We ran r²SCAN on Ca7MnO8 (R-3m) and found that its average volume per atom is 13.4 Å³ per atom. When Fe5Sn (Cmmm) is calculated with r²SCAN, the average volume per atom is 13.2 Å³ per atom. We ran r²SCAN on Hf2FeAl3 (Pmna) and found that its average volume per atom is 16.4 Å³ per atom. We ran r²SCAN on FeTiN (P4/nmm) and found that its average volume per atom is 10.5 Å³ per atom. When W4B (Cmcm) is calculated with r²SCAN, the average volume per atom is 13.7 Å³ per atom. When Sb2Po2Se (R-3m) is calculated with r2SCAN+rVV10, the average volume per atom is 32.2 Å³ per atom. We ran r²SCAN on CaB2TeO6 (Pna21) and found that its average volume per atom is 12.3 Å³ per atom. We ran r²SCAN on Y5N4 (C2/m) and found that its average volume per atom is 16.6 Å³ per atom. We ran r²SCAN on SrV2O4Se2 (P4mm) and found that its average volume per atom is 15.3 Å³ per atom. When Zn3AlAs3 (P-4m2) is calculated with r2SCAN+rVV10, the average volume per atom is 20.8 Å³ per atom. We ran r²SCAN on W2MnCoB2 (Pmn21) and found that its average volume per atom is 10.4 Å³ per atom. When BaSrPb2Sn2 (P2/m) is calculated with r2SCAN+rVV10, the average volume per atom is 34.8 Å³ per atom. We ran r2SCAN+rVV10 on Cu2Ge2Te3 (P21) and found that its average volume per atom is 25.8 Å³ per atom. When Li4NbV2Mo5N12 (P321) is calculated with r²SCAN, the average volume per atom is 9.2 Å³ per atom. We ran r2SCAN+rVV10 on Ag2Be2SnS5 (P21) and found that its average volume per atom is 19.4 Å³ per atom. When Mg2SnPBr3 (P-3m1) is calculated with r2SCAN+rVV10, the average volume per atom is 24.9 Å³ per atom. We ran r2SCAN+rVV10 on HfInBiSe (P1) and found that its average volume per atom is 25.3 Å³ per atom. When Cr4Si3 (C2/m) is calculated with r²SCAN, the average volume per atom is 12.3 Å³ per atom. When ZnGa2SnO6 (R3) (spin polarization neglected) is calculated with r²SCAN, the average volume per atom is 10.4 Å³ per atom. We ran r²SCAN on Na4MoSe5 (P-1) and found that its average volume per atom is 24.1 Å³ per atom. We ran r²SCAN on MgAl2TiO6 (R-3) and found that its average volume per atom is 9.3 Å³ per atom. When Pt3Ge5 (P21/c) (spin polarization neglected) is calculated with r²SCAN, the average volume per atom is 17.9 Å³ per atom. When Na2MgMn2P2H2 (Cmce) is calculated with r²SCAN, the average volume per atom is 14.8 Å³ per atom. When Hf3TiN5 (P21/m) is calculated with r²SCAN, the average volume per atom is 12.2 Å³ per atom.